Relaxed structures from a DFT study of interstitial Ni at the Ga core of the Lomer edge dislocation in GaP (F-43m)

They can include metastable forms and reference structures, such as a clean host or a free molecule. Learned potentials proposed many of the starting structures, and made any amorphous part.

The defect in the dipole's cell (Ga280NiP280), relaxed in r2SCAN:
561
Lattice="19.1433 -19.3605 -1.9294 19.1434 19.3605 1.9258 0 0 15.4207" pbc="T T T"
Ga 19.17 -17.302 -0.002
P 17.365 -15.87 -0.002
P 21.184 -15.921 -0.002
Ga 19.657 -11.775 -0.002
Ga 23.492 -11.804 -0.001
Ga 15.908 -11.672 -0.002
Ga 12.145 -11.508 -0.002
P 21.593 -10.39 -0.002
P 25.486 -10.448 0
P 10.206 -10.257 -0.001
P 14.077 -10.264 -0.002
P 17.822 -10.342 -0.001
Ga 8.3 -6.415 -0.002
Ga 12.122 -6.416 -0.004
Ga 15.883 -6.323 0.002
Ga 19.597 -6.228 -0.002
Ga 23.45 -6.207 -0.002
Ga 27.378 -6.123 -0.002
Ga 31.324 -6.123 -0.003
P 10.211 -5.156 -0.005
P 6.463 -5.025 -0.001
P 13.967 -5.041 0.001
P 17.665 -4.85 -0.001
P 21.47 -4.829 -0.002
P 25.355 -4.769 -0.003
P 33.348 -4.769 -0.003
P 29.351 -4.654 -0.003
Ga 8.984 -1.198 0.016
Ga 5.326 -0.79 0
Ga 15.109 -0.813 0.024
Ga 1.47 -0.714 0
Ga 18.95 -0.72 -0.003
Ga 22.83 -0.671 -0.003
Ga 35.872 -0.67 -0.004
Ga 26.78 -0.575 -0.003
Ga 31.92 -0.575 -0.003
Ga 11.398 -1.195 0.075
P 18.79 -18.648 1.926
Ga 21.398 -14.555 1.925
Ga 17.584 -14.51 1.925
P 23.406 -13.202 1.925
P 19.544 -13.143 1.925
P 15.836 -12.998 1.926
Ga 10.207 -8.966 1.926
Ga 14.068 -8.97 1.925
Ga 17.828 -9.004 1.927
Ga 21.6 -9.001 1.926
Ga 25.482 -9.019 1.927
Ga 29.35 -9.027 1.926
P 8.273 -7.705 1.925
P 12.14 -7.706 1.925
P 15.952 -7.635 1.929
P 19.692 -7.596 1.926
P 23.529 -7.61 1.926
P 27.416 -7.559 1.926
Ga 10.209 -3.891 1.932
Ga 6.573 -3.723 1.931
Ga 13.857 -3.733 1.927
Ga 17.479 -3.501 1.932
Ga 21.286 -3.454 1.925
Ga 25.222 -3.371 1.925
Ga 33.48 -3.371 1.924
Ga 29.351 -3.221 1.924
P 8.449 -2.44 1.938
P 15.518 -2.151 1.94
P 4.921 -2.128 1.927
P 19.288 -2.069 1.926
P 23.144 -2.033 1.925
P 35.559 -2.032 1.924
P 27.151 -1.927 1.925
P 31.551 -1.927 1.924
Ga 7.856 1.839 1.929
Ga 12.526 1.847 1.929
Ga 3.886 2.013 1.928
Ga 16.523 2.01 1.923
Ga 20.385 2.057 1.925
Ga 24.172 2.118 1.925
Ga 34.527 2.118 1.924
Ga 27.699 2.574 1.924
Ga 31 2.574 1.924
P 10.192 3.003 1.921
P 5.987 3.334 1.928
P 14.418 3.331 1.926
P 18.369 3.439 1.926
P 22.189 3.49 1.925
P 25.755 3.769 1.925
P 32.943 3.769 1.924
P 29.349 4.12 1.924
Ga 8.261 7.432 1.934
Ga 12.145 7.426 1.932
Ga 16.065 7.559 1.928
Ga 19.9 7.587 1.925
Ga 23.648 7.689 1.925
Ga 27.411 7.852 1.925
P 10.205 8.89 1.929
P 14.067 8.909 1.928
P 17.965 8.974 1.927
P 21.736 9.022 1.925
P 25.479 9.098 1.924
Ga 19.968 13.14 1.925
Ga 23.688 13.05 1.924
Ga 16.11 13.154 1.926
P 18.091 14.534 1.926
P 21.903 14.521 1.925
P 11.976 -2.455 1.95
Ga 19.171 -17.302 3.853
P 17.366 -15.87 3.853
P 21.186 -15.922 3.852
Ga 19.658 -11.777 3.853
Ga 23.494 -11.805 3.852
Ga 15.908 -11.673 3.853
Ga 12.145 -11.509 3.853
P 25.49 -10.453 3.852
P 21.594 -10.392 3.852
P 10.206 -10.258 3.853
P 14.077 -10.265 3.852
P 17.822 -10.344 3.854
Ga 8.293 -6.42 3.856
Ga 12.12 -6.42 3.855
Ga 15.876 -6.319 3.856
Ga 19.598 -6.23 3.856
Ga 23.448 -6.206 3.853
Ga 27.378 -6.122 3.852
Ga 31.324 -6.122 3.852
P 10.205 -5.169 3.858
P 6.457 -5.029 3.857
P 13.959 -5.035 3.858
P 17.664 -4.853 3.859
P 21.468 -4.828 3.853
P 25.354 -4.769 3.852
P 33.348 -4.768 3.852
P 29.351 -4.653 3.852
Ga 9.002 -1.19 3.856
Ga 11.424 -1.191 3.86
Ga 5.328 -0.79 3.855
Ga 15.091 -0.796 3.853
Ga 1.472 -0.714 3.855
Ga 18.943 -0.717 3.852
Ga 22.828 -0.67 3.853
Ga 35.873 -0.669 3.851
Ga 26.779 -0.575 3.852
Ga 31.921 -0.575 3.852
P 7.43 0.516 3.854
P 12.989 0.516 3.85
P 3.522 0.665 3.855
P 16.892 0.664 3.852
P 20.767 0.711 3.853
P 24.654 0.785 3.853
P 34.046 0.785 3.851
P 28.229 1.294 3.852
P 30.47 1.294 3.852
Ga 10.205 4.459 3.858
Ga 6.152 4.717 3.856
Ga 14.265 4.714 3.853
Ga 18.159 4.806 3.853
Ga 21.972 4.851 3.853
Ga 25.657 5.091 3.852
Ga 33.042 5.091 3.852
Ga 29.349 5.366 3.852
P 8.245 5.977 3.855
P 12.167 5.974 3.854
P 16.151 6.161 3.854
P 20.013 6.219 3.853
P 23.719 6.364 3.852
P 27.416 6.57 3.852
P 31.283 6.57 3.851
Ga 14.075 10.34 3.855
Ga 17.961 10.364 3.854
Ga 21.734 10.363 3.852
Ga 25.489 10.392 3.851
P 23.611 11.735 3.852
P 12.141 11.801 3.855
P 16.029 11.75 3.854
P 19.869 11.771 3.853
Ga 18.275 15.909 3.853
Ga 22.095 15.878 3.853
P 20.276 17.296 3.853
P 18.79 -18.648 5.781
Ga 21.398 -14.555 5.78
Ga 17.583 -14.51 5.78
P 23.406 -13.202 5.779
P 19.544 -13.144 5.78
P 15.836 -12.997 5.781
Ga 10.206 -8.969 5.782
Ga 14.069 -8.974 5.781
Ga 17.827 -9.004 5.781
Ga 21.601 -9.003 5.78
Ga 25.482 -9.019 5.778
Ga 29.35 -9.027 5.778
P 8.27 -7.712 5.782
P 12.141 -7.712 5.781
P 15.95 -7.636 5.781
P 19.694 -7.6 5.78
P 23.529 -7.611 5.779
P 27.416 -7.559 5.779
Ga 10.207 -3.885 5.782
Ga 6.578 -3.716 5.782
Ga 13.841 -3.721 5.781
Ga 17.466 -3.489 5.78
Ga 21.283 -3.453 5.78
Ga 25.221 -3.371 5.78
Ga 33.48 -3.371 5.78
Ga 29.35 -3.222 5.78
P 8.453 -2.429 5.781
P 11.965 -2.436 5.781
P 4.921 -2.128 5.782
P 15.497 -2.133 5.781
P 19.283 -2.067 5.781
P 23.142 -2.033 5.78
P 35.559 -2.032 5.779
P 27.15 -1.927 5.78
P 31.551 -1.927 5.779
Ga 7.863 1.834 5.782
Ga 12.561 1.825 5.781
Ga 3.888 2.012 5.782
Ga 16.526 2.011 5.781
Ga 20.386 2.057 5.78
Ga 24.172 2.118 5.78
Ga 34.528 2.118 5.779
Ga 27.699 2.574 5.78
Ga 31 2.574 5.78
P 10.207 2.988 5.782
P 5.991 3.331 5.782
P 14.424 3.331 5.781
P 18.371 3.439 5.781
P 22.19 3.491 5.781
P 25.756 3.77 5.78
P 32.943 3.769 5.779
P 29.35 4.12 5.78
Ga 8.267 7.422 5.782
Ga 12.146 7.419 5.781
Ga 16.066 7.558 5.781
Ga 19.9 7.587 5.78
Ga 23.648 7.689 5.779
Ga 27.41 7.852 5.779
P 10.207 8.887 5.782
P 14.066 8.907 5.781
P 17.966 8.974 5.781
P 21.736 9.022 5.779
P 25.479 9.097 5.779
Ga 23.684 13.047 5.782
Ga 19.967 13.14 5.781
Ga 16.11 13.154 5.781
P 18.091 14.535 5.781
P 21.902 14.52 5.781
Ga 19.17 -17.302 7.708
P 17.365 -15.87 7.708
P 21.184 -15.921 7.708
Ga 19.658 -11.777 7.707
Ga 23.493 -11.805 7.706
Ga 15.908 -11.673 7.709
Ga 12.145 -11.509 7.709
P 21.593 -10.392 7.707
P 25.486 -10.448 7.704
P 10.206 -10.258 7.71
P 14.076 -10.265 7.71
P 17.822 -10.344 7.708
Ga 8.293 -6.42 7.707
Ga 12.12 -6.42 7.707
Ga 15.876 -6.319 7.706
Ga 19.598 -6.23 7.705
Ga 23.449 -6.208 7.707
Ga 27.378 -6.123 7.707
Ga 31.323 -6.123 7.707
P 10.205 -5.169 7.705
P 6.457 -5.029 7.706
P 13.959 -5.035 7.705
P 17.665 -4.853 7.702
P 21.469 -4.829 7.707
P 25.354 -4.769 7.707
P 33.348 -4.769 7.707
P 29.351 -4.654 7.707
Ga 9.002 -1.189 7.707
Ga 11.424 -1.191 7.703
Ga 5.328 -0.79 7.71
Ga 15.091 -0.796 7.709
Ga 1.472 -0.714 7.71
Ga 18.943 -0.717 7.709
Ga 22.828 -0.67 7.708
Ga 35.873 -0.67 7.707
Ga 26.779 -0.575 7.708
Ga 31.921 -0.575 7.707
P 7.43 0.516 7.709
P 12.989 0.516 7.712
P 3.522 0.665 7.71
P 16.892 0.664 7.709
P 20.767 0.711 7.708
P 24.654 0.785 7.708
P 34.046 0.785 7.706
P 28.229 1.294 7.707
P 30.47 1.294 7.707
Ga 10.205 4.459 7.705
Ga 6.152 4.717 7.708
Ga 14.265 4.714 7.709
Ga 18.159 4.806 7.709
Ga 21.973 4.851 7.708
Ga 25.657 5.092 7.707
Ga 33.042 5.091 7.707
Ga 29.349 5.366 7.707
P 8.245 5.977 7.708
P 12.167 5.974 7.708
P 16.151 6.161 7.708
P 20.013 6.22 7.708
P 23.719 6.365 7.708
P 27.416 6.571 7.707
P 31.283 6.57 7.707
Ga 14.075 10.34 7.708
Ga 17.961 10.363 7.708
Ga 21.732 10.361 7.708
Ga 25.486 10.388 7.708
P 23.608 11.731 7.708
P 12.141 11.801 7.708
P 16.029 11.75 7.708
P 19.868 11.771 7.708
Ga 18.275 15.909 7.709
Ga 22.095 15.878 7.708
P 20.276 17.296 7.708
P 18.789 -18.648 9.636
Ga 21.395 -14.554 9.635
Ga 17.582 -14.51 9.636
P 23.403 -13.2 9.635
P 19.542 -13.143 9.636
P 15.835 -12.998 9.636
Ga 10.207 -8.966 9.637
Ga 14.068 -8.97 9.637
Ga 17.827 -9.004 9.634
Ga 21.6 -9.001 9.635
Ga 25.482 -9.019 9.634
Ga 29.35 -9.027 9.633
P 8.273 -7.705 9.638
P 12.14 -7.706 9.638
P 15.952 -7.635 9.633
P 19.692 -7.596 9.635
P 23.529 -7.611 9.634
P 27.416 -7.559 9.634
Ga 10.209 -3.891 9.631
Ga 6.574 -3.722 9.633
Ga 13.857 -3.733 9.636
Ga 17.479 -3.502 9.629
Ga 21.287 -3.454 9.635
Ga 25.222 -3.371 9.635
Ga 33.48 -3.371 9.635
Ga 29.351 -3.222 9.635
P 11.976 -2.455 9.613
P 8.449 -2.44 9.624
P 15.518 -2.151 9.621
P 4.921 -2.128 9.637
P 19.288 -2.07 9.635
P 23.144 -2.033 9.635
P 35.559 -2.032 9.634
P 27.151 -1.927 9.635
P 31.551 -1.927 9.635
Ga 7.856 1.839 9.634
Ga 12.526 1.847 9.633
Ga 3.886 2.013 9.637
Ga 16.523 2.01 9.638
Ga 20.385 2.057 9.636
Ga 24.172 2.118 9.636
Ga 34.527 2.118 9.634
Ga 27.699 2.574 9.635
Ga 30.999 2.574 9.635
P 10.193 3.002 9.642
P 5.987 3.334 9.636
P 14.418 3.331 9.636
P 18.369 3.439 9.636
P 22.189 3.491 9.636
P 25.755 3.77 9.635
P 32.943 3.769 9.635
P 29.349 4.12 9.635
Ga 8.261 7.432 9.63
Ga 12.145 7.426 9.631
Ga 16.065 7.558 9.634
Ga 19.899 7.586 9.637
Ga 23.647 7.688 9.636
Ga 27.41 7.852 9.636
P 10.205 8.89 9.634
P 14.067 8.909 9.634
P 17.965 8.974 9.636
P 21.735 9.022 9.637
P 25.478 9.097 9.637
Ga 23.684 13.047 9.634
Ga 19.966 13.139 9.636
Ga 16.11 13.154 9.636
P 18.091 14.534 9.636
P 21.901 14.52 9.636
Ga 8.984 -1.198 11.547
Ga 11.398 -1.195 11.488
Ga 15.109 -0.813 11.537
P 13.056 0.519 11.519
Ga 10.187 4.501 11.55
Ga 19.169 -17.302 11.563
P 17.365 -15.87 11.563
P 21.183 -15.921 11.563
Ga 19.657 -11.775 11.563
Ga 23.491 -11.804 11.563
Ga 15.908 -11.672 11.564
Ga 12.145 -11.508 11.564
P 21.592 -10.39 11.563
P 25.486 -10.448 11.563
P 10.206 -10.257 11.564
P 14.077 -10.263 11.564
P 17.821 -10.342 11.563
Ga 8.3 -6.415 11.566
Ga 12.121 -6.416 11.566
Ga 15.883 -6.323 11.56
Ga 19.597 -6.228 11.563
Ga 23.45 -6.208 11.562
Ga 27.378 -6.123 11.562
Ga 31.323 -6.123 11.562
P 10.211 -5.156 11.568
P 6.463 -5.025 11.565
P 13.967 -5.041 11.561
P 17.665 -4.85 11.562
P 21.47 -4.829 11.563
P 25.355 -4.769 11.562
P 33.348 -4.769 11.562
P 29.351 -4.654 11.562
Ga 5.326 -0.79 11.564
Ga 1.47 -0.714 11.565
Ga 18.95 -0.72 11.564
Ga 22.83 -0.671 11.563
Ga 35.872 -0.67 11.562
Ga 26.78 -0.575 11.563
Ga 31.92 -0.575 11.562
P 7.428 0.52 11.561
P 3.521 0.666 11.565
P 16.901 0.657 11.56
P 20.771 0.711 11.563
P 24.655 0.785 11.563
P 34.046 0.785 11.562
P 28.229 1.294 11.562
P 30.47 1.294 11.562
Ga 6.147 4.719 11.562
Ga 14.258 4.725 11.556
Ga 18.155 4.805 11.564
Ga 21.971 4.851 11.564
Ga 25.656 5.091 11.563
Ga 33.041 5.091 11.562
Ga 29.349 5.366 11.563
P 8.23 5.996 11.557
P 12.163 5.987 11.559
P 16.15 6.164 11.562
P 20.01 6.218 11.565
P 23.718 6.363 11.564
P 27.415 6.57 11.563
P 31.282 6.57 11.563
Ga 14.074 10.339 11.563
Ga 17.96 10.363 11.564
Ga 21.734 10.363 11.564
Ga 25.489 10.392 11.564
P 16.029 11.75 11.564
P 23.611 11.735 11.563
P 12.141 11.801 11.564
P 19.869 11.771 11.564
Ga 18.275 15.909 11.564
Ga 22.095 15.878 11.563
P 20.276 17.296 11.563
P 18.789 -18.648 13.491
Ga 21.395 -14.554 13.491
Ga 17.582 -14.509 13.491
P 23.402 -13.2 13.491
P 19.542 -13.142 13.491
P 15.835 -12.997 13.491
Ga 10.207 -8.966 13.492
Ga 14.07 -8.971 13.491
Ga 17.827 -9.003 13.491
Ga 21.6 -9.001 13.491
Ga 25.482 -9.019 13.491
Ga 29.35 -9.027 13.491
P 8.273 -7.706 13.492
P 12.142 -7.708 13.492
P 15.952 -7.633 13.491
P 19.693 -7.596 13.491
P 23.529 -7.611 13.491
P 27.416 -7.559 13.491
Ga 10.182 -3.866 13.492
Ga 6.576 -3.715 13.492
Ga 13.864 -3.74 13.492
Ga 17.466 -3.493 13.491
Ga 21.285 -3.455 13.491
Ga 25.222 -3.372 13.49
Ga 33.48 -3.371 13.49
Ga 29.351 -3.222 13.49
P 11.982 -2.466 13.492
P 8.442 -2.409 13.492
P 4.919 -2.127 13.492
P 15.506 -2.136 13.491
P 19.286 -2.072 13.491
P 23.144 -2.034 13.49
P 35.559 -2.032 13.489
P 27.151 -1.927 13.49
P 31.55 -1.927 13.49
Ni 12.468 -0.253 13.491
Ga 7.848 1.837 13.492
Ga 3.884 2.013 13.493
Ga 12.46 2.024 13.493
Ga 16.513 1.991 13.491
Ga 20.379 2.056 13.491
Ga 24.169 2.117 13.491
Ga 34.527 2.118 13.489
Ga 27.697 2.574 13.49
Ga 30.999 2.574 13.49
P 10.16 3.077 13.492
P 5.985 3.336 13.492
P 14.411 3.352 13.492
P 18.355 3.434 13.491
P 22.185 3.49 13.491
P 25.753 3.769 13.49
P 32.942 3.769 13.49
P 29.348 4.119 13.49
Ga 8.261 7.432 13.492
Ga 12.143 7.427 13.492
Ga 16.064 7.558 13.492
Ga 19.9 7.587 13.491
Ga 23.648 7.689 13.491
Ga 27.41 7.852 13.49
P 10.204 8.891 13.492
P 14.066 8.909 13.492
P 17.964 8.973 13.492
P 21.736 9.023 13.491
P 25.479 9.098 13.491
Ga 19.967 13.139 13.491
Ga 23.688 13.05 13.491
Ga 16.11 13.153 13.492
P 18.091 14.534 13.491
P 21.903 14.52 13.491
P 7.428 0.52 15.423
P 3.521 0.666 15.421
P 16.901 0.657 15.422
P 20.771 0.711 15.418
P 24.655 0.785 15.418
P 34.046 0.785 15.417
P 28.229 1.294 15.417
P 30.47 1.293 15.418
Ga 10.187 4.501 15.434
Ga 6.147 4.719 15.422
Ga 14.258 4.725 15.427
Ga 18.155 4.805 15.418
Ga 21.971 4.851 15.418
Ga 25.656 5.091 15.418
Ga 33.041 5.091 15.417
Ga 29.349 5.366 15.418
P 8.23 5.996 15.427
P 12.163 5.987 15.424
P 16.15 6.164 15.421
P 20.01 6.218 15.418
P 23.718 6.364 15.418
P 27.415 6.57 15.418
P 31.282 6.57 15.417
Ga 14.074 10.339 15.42
Ga 17.961 10.363 15.419
Ga 21.734 10.363 15.418
Ga 25.49 10.392 15.418
P 16.029 11.75 15.419
P 23.611 11.734 15.418
P 12.141 11.801 15.42
P 19.869 11.771 15.419
Ga 18.275 15.909 15.419
Ga 22.094 15.878 15.418
P 20.275 17.296 15.419
P 13.055 0.519 15.465
